We ran DFT-PBEsol on tantalum on the zirconium site in HfZr2N3 (P-3m1) (25% Ta) and found that its lattice parameter a is 3.183 Å, its c is 7.802 Å, its average of the 6 shortest interatomic distances from the doping site is 2.207 Å and its relative change in volume per atom is -2.067 %.

When ScGaIn2O6 (R3) is calculated with DFT-PBE, the conduction-band effective mass is 0.27 m_0.

We ran SevenNet-l3i5 (machine-learned potential) on Fe substituting for Ga in In3GaP4 (Amm2) (1 in 4) and found that its energy of substitution is 1.09 eV.

We ran DFT-PBE on Zn4SnGe3O12 (Cm) and found that its conduction-band effective mass is 0.32 m_0.

We ran DFT-r2SCAN on PdAu4Cu3Sn4 (C2/m) and found that its lattice parameter a is 5.807 Å, its b-axis length is 13.02 Å and its c is 5.823 Å.

When Al4PN3 (P-43m) is calculated with DFT-PBEsol, the bulk modulus B is 155 GPa.

We ran optB88-vdW on CsCl-type RuSi (1 1 0) (Pm-3m) (6.1 Å film) and found that its electronic density of states near the Fermi level (within about 0.2 eV) is 0.508 states/eV per atom.

We ran PET-MAD-S 1.6 (machine-learned potential) on Li2MgSnGe2 (R3m) (remark: without LO-TO splitting) and found that its highest phonon wavenumber at q = 0 (without LO–TO splitting) is 321 cm^-1.